First-principles data

- tetragonal SnAg2CaS4 (I-42m, #121): r2SCAN with spin–orbit coupling intrinsic carrier concentration at 900 K 1.5e+16 per cm³